DFT results

## clean Ru(0001) surface, bis(ethylcyclopentadienyl)ruthenium adsorbed on a full inhibitor layer of (tert-butyl)(dimethylamino)dimethylsilane (bound by SiMe2(tBu)(NMe2) → SiC8H20N* + ½ H2; 1.9 per nm²), slab cell with a surface area of 1.57 nm²
r2SCAN+rVV10 results
remark: not checked against measurements
energy change on adsorption of the intact molecule (negative if bound): -0.86 eV

## θ-TaN(0001), with a full layer of NH in the places of the next N, Mo(CO)6 adsorbed, 0.89 nm² cell
rev-vdW-DF2//r2SCAN+rVV10 results
remark: not checked against measurements; its electronic state is in doubt
energy change on adsorption of the intact molecule (negative if bound): -0.35 eV

## clean a-HfO₂ surface, bis(ethylcyclopentadienyl)ruthenium adsorbed, slab cell with a surface area of 1.19 nm²
r2SCAN+rVV10 results
remark: crowded by its periodic images; one patch of a glass that a learned potential made
energy change on adsorption of the intact molecule (negative if bound): -1.51 eV

## bare TiN(100), bis(acetylacetonato)dicarbonylruthenium adsorbed on a full inhibitor layer of aniline (bound by aniline → C6H6N* + ½ H2; 4.5 per nm²), 1.78 nm² cell
optB88-vdW//r2SCAN+rVV10 results
remark: not checked against measurements
energy change on adsorption of the intact molecule (negative if bound): -0.80 eV

## amorphous MoO3 with 4.1 OH per nm² (a model of molybdenum's native oxide), carrying the product of Mo(MeCp)(CO)2(NO) → Mo(MeCp)(CO)(NO)* + CO, H2 adsorbed, slab cell with a surface area of 1.46 nm²
HSE06-D3(BJ)//r2SCAN+rVV10 results
remark: not checked against measurements; its electronic state is in doubt; one patch of a glass that a learned potential made; the precursor's own reaction is doubtful
energy change on adsorption of the intact molecule (negative if bound): -0.12 eV

## amorphous SiO₂ with 4.1 OH per 100 Å² of surface, bis(1-dimethylamino-2-propoxo)copper adsorbed on a full inhibitor layer of (dimethylamino)trimethylsilane (bound by SiMe3(NMe2) + H* → SiC3H9* + C2H7N; 2.8 per nm²), less one molecule per cell,, slab cell with a surface area of 1.45 nm²
ωB97M-V//r2SCAN+rVV10 results
remark: not checked against measurements; one patch of a glass that a learned potential made; the slab has a lower form
energy change on adsorption of the intact molecule (negative if bound): -1.25 eV

## Mo(110), with half a layer of O in threefold hollows (2×1), tricarbonyl(trimethylenemethane)ruthenium adsorbed on a full inhibitor layer of butanethiol (bound by BuSH → C4H9S* + ½ H2; 5.0 per nm²), 1.82 nm² cell
r2SCAN+rVV10 results
remark: not checked against measurements
energy change on adsorption of the intact molecule (negative if bound): -0.56 eV

## clean W(110) surface, pentakis(dimethylamido)tantalum adsorbed on a full inhibitor layer of butanethiol (bound by BuSH → C4H9S* + ½ H2; 6.1 per nm²), slab cell with a surface area of 1.48 nm²
rev-vdW-DF2//r2SCAN+rVV10 results
remark: not checked against measurements
energy change on adsorption of the intact molecule (negative if bound): -0.48 eV